DFT results

With rev-vdW-DF2, we obtain for MoReS4 in P-6m2 a magnetic moment of 0.0 μ_B/atom.